We ran r2SCAN on CCoFeMnSc in Pmmm and found that its magnetic moment is 0.8 μB per atom.

We ran r2SCAN on a (010)-oriented surface of AlB₂CoMn in Amm2 (t_film = 7.2 Å) and found that its magnetic moment is 0.7 μB per atom.

When a (101̄1)-oriented surface of AlFe₃Ga in R3̄m (t_film = 16.7 Å) is calculated with PBEsol, the magnetic moment is 1.1 μB per atom.

When the (311) surface of Co3Si in Pm-3m (10.4 Å film) is calculated with PBEsol, the magnetic moment is 0.4 μB per atom.

When O₆Sn₂V in C2/m is calculated with HSE06, the magnetic moment is 0.1 μB per atom.

When the (001) surface of WCo8 in I4/mmm (7.0 Å film) is calculated with PBEsol, the magnetic moment is 1.1 μB per atom.

We ran HISS on MnGa3 in Fmmm and found that its magnetic moment is 1.0 μB per atom.

We ran PBEsol+SOC on a (110)-oriented surface of CoNi₃ in P4/mmm (t_film = 3.5 Å) and found that its magnetic moment is 1.0 μB per atom.

We ran HISS on CsInVCl6 in P312 (remark: not the ground state) and found that its magnetic moment is 0.3 μB per atom.

When a (100)-oriented surface of Co₂Pt in Pnma (t_film = 10.3 Å) is calculated with HSE03 (remark: doubtful: the cells may be in different spin or electronic states, so their differences needn't come from the stated change), the magnetic moment is 1.5 μB per atom.

When the (110) surface of Fe8Ir in I4/mmm (12.1 Å film) is calculated with vdW-DF-C09, the magnetic moment is 2.4 μB per atom.

We ran PBEsol on Al₄Co₃Pt in R3 and found that its magnetic moment is 0.1 μB per atom.

When Co₂FePd₄Pt₂ in C2/m is calculated with HSE06, the magnetic moment is 1.1 μB per atom.

We ran PBEsol on Pt3Ni in Pmmm and found that its magnetic moment is 0.3 μB per atom.

When the (010) surface of MnSnSb2O8 in Cmmm (10.2 Å film) is calculated with r2SCAN (remark: not the ground state), the magnetic moment is 0.4 μB per atom.

We ran rMS-RPBEl on a film, in (0001) orientation, of CoPd (parent-cubic {111} orientation, thickness of about 8 Å, with replacement of the outermost palladium by platinum) and found that its magnetic moment is 1.1 μB per atom.

We ran r2SCAN on the (100) surface of Fe4Pd4Ni5 in I4/m (9.4 Å film) and found that its magnetic moment is 1.4 μB per atom.

When Cd₂Mn₃O₈ in C2/m is calculated with HSE06 (remark: not the ground state), the magnetic moment is 0.7 μB per atom.

When the (010) surface of NiWO4 in P21/c (4.7 Å film) is calculated with HSE06, the magnetic moment is 0.3 μB per atom.

We ran r2SCAN on Cd₃MnS₂Se₂ in C2/m and found that its magnetic moment is 0.6 μB per atom.

We ran PBEsol+SOC on a (100)-oriented surface of N₂SbU₂ in I4/mmm (t_film = 7.6 Å) (remark: doubtful) and found that its magnetic moment is 0.3 μB per atom.

We ran HSE06 on a (101̄0)-oriented surface of CeLi₃Sb₂ in P3̄m1 (t_film = 3.9 Å) and found that its magnetic moment is 0.2 μB per atom.

We ran BLYP on a (100)-oriented surface of FeNi₃ in P4/nmm (t_film = 7.3 Å) and found that its magnetic moment is 1.2 μB per atom.

When a (010)-oriented surface of CoS₄Zr₂ in Cm (t_film = 8.9 Å) is calculated with HSE06, the magnetic moment is 0.2 μB per atom.

We ran rVV10 on S₅Se₃Sn₂V₂ in Cm and found that its magnetic moment is 0.1 μB per atom.

When Ga₃GdPd₂ in P6/mmm is calculated with PBEsol+SOC, the magnetic moment is 1.2 μB per atom.

We ran HSE06 on NbCrS5 in P21/m and found that its magnetic moment is 0.4 μB per atom.

When a (100)-oriented surface of Mg₂MnSe₃ in Imm2 (t_film = 8.4 Å) is calculated with LDA (remark: not the ground state), the magnetic moment is 0.8 μB per atom.

We ran vdW-DF-cx on a (100)-oriented surface of AlCoCu in P2₁/m (t_film = 15.4 Å) and found that its magnetic moment is 0.4 μB per atom.

We ran PBEsol on a film, in (101̄0) orientation, of FeHf₂Mn₃ (roughly 12 angstroms thick, using the ordered phase's crystallographic axes, outermost manganese atoms replaced by cobalt) and found that its magnetic moment is 0.5 μB per atom.

We ran PBEsol on a (110)-oriented surface of Cu₄MnSc₅ in P4/mmm (t_film = 6.7 Å) (remark: doubtful) and found that its magnetic moment is 0.2 μB per atom.

We ran SCAN on N₂VZr in P4/mmm and found that its magnetic moment is 0.6 μB per atom.